First-principles data

KNaTeCl6 (P312) by DFT-LDA => mean electronic relative permittivity 3.049, long-wavelength refractive index (mean over directions) 1.746, birefringence (extraordinary less ordinary index) -0.062
Cd3Zn3S2Te4 (P3m1) by CAM-B3LYP => calculated band gap 3.4 eV
germanium selenide (GeSe) (P3m1), keeping the GeS lattice by rVV10 => mean distance to the nearest neighbour 2.565 Å, mean distance from the Se site to its 3 nearest neighbours 2.565 Å
V4GaSnC2 (vanadium gallium tin carbide) (P-6m2), keeping the V4GaGeC2 lattice by HSE06 hybrid DFT => density of states within about 0.2 eV of the Fermi level 0.343 states/eV per atom
MgZn3S2Se2 (C2) by SG4 => mean electronic relative permittivity 6.044, long-wavelength refractive index (mean over directions) 2.458
Sc2GeS4 (R-3m) by DFT-LDA (remark: without LO-TO splitting) => highest zone-center phonon frequency 383 cm-1
Nb2CSi (Imm2) by vdW-DF2 => formation energy -0.1 eV/atom
Sr2SI2 (R-3m) by HSE06+D3 => density 4.078 g/cm³, mean distance to the nearest neighbour 3.140 Å, lattice constant a 4.477 Å, lattice constant c 32.46 Å, mean distance from the I site to its 3 nearest neighbours 3.232 Å
LuSeCl (F-43m) by vdW-DF-C09 (remark: without LO-TO splitting) => highest zone-center phonon frequency 200 cm-1
CsK3H4 (I4/mmm) by r²SCAN+D3(BJ) => static dielectric constant 10
BaSnTe (barium tin telluride) (P-6m2) by PET-OMat-S (machine-learned potential) => shear modulus (Hill average) 7.88 GPa, Young's modulus (Hill average) 21.58 GPa, elastic constant C11 48.27 GPa, elastic constant C12 39.25 GPa, elastic constant C13 15.80 GPa, elastic constant C33 30.59 GPa
HfZr3CN3 (Pm-3m) by HSEsol => calculated band gap 0.0 eV
IrSnTe (iridium tin telluride) (P21/c), -1.5% equibiaxial strain in (001) by HISS+SOC => calculated band gap 0.7 eV
GaBAsSb (I212121) by MS-PBEl => hole mass (harmonic mean over directions) 0.157 m_e
tetragonal perovskite SRO (I4/mcm), uniaxial strain ε = +2% along [001] by r2SCAN meta-GGA => density of states within about 0.2 eV of the Fermi level 0.260 states/eV per atom, spin polarisation near the Fermi level -83.58 %, largest spin moment on one atom 1.255 μB, energy relative to the unstrained cell 3.651 meV/atom, uniaxial stress, positive in tension 4.644 GPa; vs observed: unstrained SrRuO3 (perovskite, Pnma): ordered moment = 1.4 μB (for Ru, neutron diffraction)
FeTaO4 (F222) by N12 => net magnetic moment 0.0 μB/atom